DFT results

Within r²SCAN, CaZn10Al2 [Fmmm] is found to have a formation energy of -0.14 eV per atom.

Within HSEsol, Hg3BeSe4 [I-42m] is found to have a calculated minimum direct band gap of 0.75 eV, a calculated band gap with SOC of 0.63 eV, a calculated density of 7.75 g/cm^3 and an energy above the convex hull of competing phases of 24 meV atom⁻¹.

Within r²SCAN, orthorhombic Sc3In5 [#65] is found to have a calculated energy gap of 0.00 eV.

Within r²SCAN, tetragonal ordered ZnTe0.8Se0.2 [#82] is found to have a magnetic moment of 0.00 Bohr magnetons per atom.

CoF2 [P42/mnm] (temperature: 300) was studied in Boltzmann equation in the hybrid HSE06 (remark: without scattering by spins), where its mean phonon thermal conductivity at 300 K from Boltzmann transport with the HSE06 hybrid functional equals 10.16 W/m·K, its lattice contribution to the thermal conductivity at 300 K, minimized over direction (Boltzmann equation, HSE06 hybrid functional) equals 8.30 W/m·K and its lattice thermal conductivity anisotropy ratio κ_max/κ_min at 300 K (BTE, HSE06) equals 1.67.

Within r2SCAN+U, CaCoGe2O6 [C2/c] is found to have a magnetic moment of 0.00 Bohr magnetons per atom.

stannite Cu2ZnSiTe4 [I-42m] was studied in AMSET without the carriers' screening of phonons (r2SCAN's bands fitted to HSE06's, with spin-orbit coupling), where its Seebeck coefficient calculated with AMSET at 900 K and a hole concentration of 10¹⁹ cm⁻³ equals 396 μV K⁻¹ and its polar optical phonon scattering rate of holes in the pure crystal at 900 K equals 39.7 per ps.

Within HSE, cubic ordered MgTe0.25S0.75 [#221] is found to have a calculated minimum direct band gap of 2.68 eV, a calculated band gap with SOC of 2.56 eV, a calculated density of 3.36 g/cm^3 and an energy above the convex hull of competing phases of 142 meV atom⁻¹.

The (10-1) surface of Hf2IrGe [P21/m] was studied in r²SCAN, where its WF equals 3.55 eV.

Within HSE, triclinic KSn(SO4)F [#2] is found to have a calculated minimum direct band gap of 5.00 eV.

orthorhombic KCuSn2 [#63] was studied in phonons alone in r2SCAN, at 300 K, where its mean free path of conduction electrons at 300 K with the r2SCAN meta-GGA equals 9.1 nm.

Within HSE, monoclinic Pb3GeO5 [#4] is found to have a calculated minimum direct band gap of 3.41 eV.

Cu2BeGeTe4 [I-4] was studied in r2SCAN with independent particles and HSE06's gap, at long wavelengths, where its independent-particle birefringence Δn in the long-wavelength limit equals 0.029 and its independent-particle refractive index in the long-wavelength limit equals 3.37.

Within r²SCAN, tetragonal Tc5Si3 [#140] is found to have a K_0 of 282 GPa.

monoclinic Ag2Mo3Te3O16 [#5] was studied in r²SCAN, where its calculated density equals 5.54 g/cm^3, its energy above the convex hull of competing phases equals 8 meV atom⁻¹ and its cohesive energy equals 4.59 eV per atom.

Within r²SCAN, trigonal Li3Ni4Ge2 [#164] is found to have a formation energy of -0.29 eV per atom.